Calculated properties

r²SCAN+rVV10 gives layered hexagonal (held flat) AlN with Mg on 16.7% of the cation sites and Ti on 16.7% of the cation sites (stress-free, one quasi-random Al32Mg8Ti8N48 cell) (remark: not checked against measurements) a total energy relative to the wurtzite structure of 72.9 meV per formula unit.
r²SCAN+rVV10 gives an N atom (bonded to 2 C, and to Hf of the surface) of intact adsorbed pyridine on amorphous HfO2 bearing 6.7 fluorine atoms per square nanometer (θ = 0.84 nm⁻²) (remark: one small patch, and a learned potential made the glass; the surface is metastable, as it has a lower form) a d_min(N–C) of 1.34 angstrom, a longest N–C bond of 1.35 angstrom, a N–Hf(surf) bond length of 2.46 angstrom and a perpendicular height above the outermost heavy atom of the adsorbate-free substrate of -1.5 angstrom.